LDA run on SnSi3Ge4 (P-43m), ε_biax = +2% in the (001) plane finished: E_strain = 7.066 meV atom⁻¹, average of the two in-plane principal stresses (tension taken as positive) = 2.488 GPa